{"formula": "C₈H₁₀N₄O₂", "sg": "P2₁/c", "xc": "r2SCAN+rVV10", "shortest H–O distance [Å]": 0.99, "shortest H–N distance [Å]": 1.01, "shortest C–H distance [Å]": 1.08, "shortest C–N distance [Å]": 1.30, "distance between nearest carbon atoms [Å]": 1.38}
{"formula": "Cs2Ag2PdBr6", "sg": "C2/m", "xc": "r2SCAN+rVV10", "shortest Pd–Br distance [Å]": 2.45, "shortest Ag–Br distance [Å]": 2.55, "shortest Cs–Br distance [Å]": 3.53}
{"formula": "AgMg₃Rh₂", "sg": "Cmmm", "xc": "r²SCAN", "shortest Mg–Rh distance [Å]": 2.66, "shortest Mg–Ag distance [Å]": 2.73}
{"formula": "Al₃F₁₂K₂Tl", "sg": "R3̄m", "xc": "r²SCAN", "shortest Al–F distance [Å]": 1.75, "shortest K–F distance [Å]": 2.62, "shortest Tl–F distance [Å]": 2.70}